First-principles data

hexagonal ZrWS4 [P-6m2], In substituting for Zr (In_Zr), 1 in 4 / GFN1-xTB (tight binding) (remark: doubtful: it relaxed to a cell whose proportions differ from the given one's by over 8%) / electronic DOS in a window of about ±0.4 eV centered on the Fermi energy: 0.214 states/eV per atom
TiV2NbSi4 [Pmm2] / DFT-PBEsol / electronic DOS in a window of about ±0.4 eV centered on the Fermi energy: 0.631 states/eV per atom
Sn2SiGe3 [P3m1], Sb substituting for Sn (next to 4 Ge), 1 in 8 / DFT (r2SCAN) / electronic DOS in a window of about ±0.4 eV centered on the Fermi energy: 0.143 states/eV per atom
Hf2SSe2Te, Nb substituting for Hf (next to 2 S, 2 Se and 2 Te) in a sheet, 8.33% Nb / DFT (r2SCAN) / electronic DOS in a window of about ±0.4 eV centered on the Fermi energy: 0.248 states/eV per atom
monoclinic ordered TaMoAs0.5P1.5 [Cm], neutral vacancy on the Mo sublattice (V_Mo) (site 1 of 2), 24-atom cell / DFT-PBEsol / electronic DOS in a window of about ±0.4 eV centered on the Fermi energy: 0.336 states/eV per atom
hexagonal Ti3SeS2 [P-6m2] / AM05 / electronic DOS in a window of about ±0.4 eV centered on the Fermi energy: 0.323 states/eV per atom
HfTaNbC3 [P3m1], V substituting for Ta, 1 in 4 / SCAN / electronic DOS in a window of about ±0.4 eV centered on the Fermi energy: 0.299 states/eV per atom
shandite Rh3Sn2S2 [R-3m], Fe substituting for Rh, 8.33% Fe / DFT-PBEsol (remark: doubtful) / electronic DOS in a window of about ±0.4 eV centered on the Fermi energy: 0.449 states/eV per atom
monoclinic ordered Ga2SeS0.5Te1.5 [Cm] / DFT (LDA) / electronic DOS in a window of about ±0.4 eV centered on the Fermi energy: 0.260 states/eV per atom
hexagonal LaVGe3 [P63/mmc] / DFT-PBEsol / electronic DOS in a window of about ±0.4 eV centered on the Fermi energy: 0.444 states/eV per atom
trigonal TaWMoN3 [P3m1], Cl substituting for N (Cl_N) (next to 3 Mo and 3 Ta), 1 in 12 / DFT-PBEsol / electronic DOS in a window of about ±0.4 eV centered on the Fermi energy: 0.349 states/eV per atom
monoclinic In2Ga4PSb5 [Pm], Ge substituting for Sb (Ge_Sb) (site 2 of 5), 1 in 10 / DFT-PBEsol / electronic DOS in a window of about ±0.4 eV centered on the Fermi energy: 0.152 states/eV per atom
trigonal Ge2SiC [P3m1], As substituting for Ge (As_Ge) (3-fold site), 1 in 18 / DFT-PBEsol / electronic DOS in a window of about ±0.4 eV centered on the Fermi energy: 0.161 states/eV per atom
FeCo3 [P4/mmm], Pt substituting for Co (next to 12 Co), 1 in 24 / r²SCAN+rVV10 / electronic DOS in a window of about ±0.4 eV centered on the Fermi energy: 0.747 states/eV per atom / spin polarisation in the vicinity of the Fermi level: -66.45 % / total spin magnetic moment of the cell: 65 μ_B / maximum local spin moment: 2.918 μ_B
hexagonal NbMoS4 [P-6m2], Sb substituting for S (Sb_S) (next to 3 Nb), 25% Sb / DFT (LDA) / electronic DOS in a window of about ±0.4 eV centered on the Fermi energy: 0.263 states/eV per atom
ScIrAs [P31m] / DFT-PBEsol / electronic DOS in a window of about ±0.4 eV centered on the Fermi energy: 0.494 states/eV per atom
tetragonal RuNiAl2 [P4/mmm], neutral antisite Al on the Ru sublattice (Al_Ru), 32-atom cell / DFT (r2SCAN) / electronic DOS in a window of about ±0.4 eV centered on the Fermi energy: 0.330 states/eV per atom
tetragonal Ta4N5 [I4/m], neutral vacancy on the Ta sublattice (V_Ta), 36-atom cell / DFT (r2SCAN) / electronic DOS in a window of about ±0.4 eV centered on the Fermi energy: 0.155 states/eV per atom
fluorite-type AuIn2, neutral interstitial Au (Au_i), 24-atom cell / optB88-vdW / electronic DOS in a window of about ±0.4 eV centered on the Fermi energy: 0.303 states/eV per atom
CaCu5 [P6/mmm] / DFT-PBEsol / electronic DOS in a window of about ±0.4 eV centered on the Fermi energy: 0.390 states/eV per atom
tetragonal TaSiAs [P4/nmm] / DFT-PBE / electronic DOS in a window of about ±0.4 eV centered on the Fermi energy: 0.252 states/eV per atom
orthorhombic Nb2Si3C5 [Imm2], B substituting for C (B_C) (site 3 of 3), 20% B / DFT-PBEsol / electronic DOS in a window of about ±0.4 eV centered on the Fermi energy: 0.349 states/eV per atom
monoclinic NbWSi4 [C2/m] / RPBE / electronic DOS in a window of about ±0.4 eV centered on the Fermi energy: 0.262 states/eV per atom
cubic Ta6InPb [Pm-3], neutral vacancy on the Pb sublattice (V_Pb), 32-atom cell / DFT-PBEsol / electronic DOS in a window of about ±0.4 eV centered on the Fermi energy: 1.165 states/eV per atom